Compound & Space group & System & Theory & Remark & Result \\
\hline
cubic BN & - & +0.5% biaxial strain in the (111) plane & DFT-PBEsol & - & energy relative to the unstrained cell 0.914 meV/atom; mean in-plane stress, positive in tension 5.187 GPa \\
XeBr$_2$ & I4/mmm, #139 & - & HSE06+D3 & - & volume 54.1 Å³/atom \\
Sc$_3$As$_2$S & Immm, #71 & -1% biaxial strain in the (100) plane & MS0 & - & energy relative to the unstrained cell 3.149 meV/atom; mean in-plane stress, positive in tension -2.053 GPa \\
RbZnAs & P4/nmm & - & r2SCAN0 & - & volume 25.9 Å³/atom \\
NbS$_2$F$_2$ & P$\bar{1}$, #2 & at 2 GPa & HSE06+D3(BJ) & - & volume 15.3 Å³/atom \\
Al$_3$GaPAs$_3$ & R3m, #160 & - & evGW0@PBEsol & - & calculated smallest direct gap 2.219 eV \\
CdK$_2$SiO$_4$ & I$\bar{4}$, #82 & - & MACE-MPA-0 (machine-learned potential) & doubtful: it relaxed to a cell whose proportions differ from the given one's by over 8% & shear modulus (Hill average) 20.21 GPa; Young's modulus (Hill average) 53.95 GPa; elastic constant C11 110.7 GPa; elastic constant C12 27.27 GPa; elastic constant C13 48.85 GPa; elastic constant C33 50.75 GPa \\
AgCuZr & P4/nmm, #129 & - & hybrid DFT (HSE06) & - & volume 17.6 Å³/atom \\
Ta2MoIr & P4/mmm & on the lattice of Ta2MoCo & DFT (r2SCAN) & doubtful: differences from other cells or methods may come from unequal k-meshes, smearings or other settings & lowest optical phonon at the zone centre (negative if imaginary) 119.9 cm⁻¹ \\
Li$_2$La$_2$Mg$_2$Si$_3$Ge & C2, #5 & - & DFT (r2SCAN) & - & calculated band gap 0.00 eV \\
Al$_2$SSe$_2$ & Imm2, #44 & - & HSE06+BSE & - & refractive index at 589 nm with excitons 2.540 \\
CaSiO$_2$S & P4mm, #99 & - & rMS-RPBEl & - & volume 13.8 Å³/atom \\
triclinic ordered InAl0.5Ga0.5BSb3 & P1 & - & PET-OMat-S (machine-learned potential) & - & volume 27.5 Å³/atom \\
Li$_2$AuPSe$_4$ & I$\bar{4}$2m, #121 & - & DFT-PBEsol & - & volume 22.5 Å³/atom \\
CuPd$_2$Mg$_3$ & P4/mmm, #123 & - & PET-OMAD-S (machine-learned potential) & - & lowest optical phonon at the zone centre (negative if imaginary) 91.21 cm⁻¹ \\
ScCuSi$_2$O$_6$ & R32, #155 & - & OFR2 & - & electron effective mass 0.82 m_e \\